| crystal | space group | system | functional | result |
|---|---|---|---|---|
| NdRh6Ge4 | No. 187 | - | SevenNet-0 (machine-learned potential) | lowest optical phonon at the zone centre (negative if imaginary) 71.92 cm⁻¹ |
| Ti5Pt | No. 65 | uniaxial strain ε = +2% along [010] | DFT-r2SCAN | volume 16.6 Å³/atom |
| Rh5Pt | No. 189 | constrained to the Pd5Pt lattice | DFT-PBEsol | bulk modulus 209 GPa |
| Ca2TiSnPN3 | No. 6 | under biaxial strain of +2.4% in the (001) plane | DFT-HSE06 | lattice constant a 6.309 Å; lattice constant b 3.368 Å; lattice constant c 6.150 Å; density 4.263 g/cm³; mean distance to the nearest neighbour 2.156 Å; shortest distance from Ca to its first shell of neighbours 2.396 Å |